First-principles data

Crystal, System, Method, Remark, ⁷¹Ga C_Q [MHz]
amorphous InGaZnO4 of low density (5.24 g/cm³), "Ga atom (bonded to 5 O; 3.53 Å from the defect) at an O vacancy holding one H (charge -1; as H on metal; the missing O was bonded to 1 Ga and 2 Zn; nearest metals Zn at 1.3 Å, Zn at 1.6 Å, Ga at 1.7 Å, In at 3.1 Å and Zn at 3.5 Å)", HSE06 on r2SCAN geometries, "such values missed their lab check; a learned potential made the glass; metals trap two of the electrons, and in HSE06 such forms are almost never as stable as charge +1", -11.7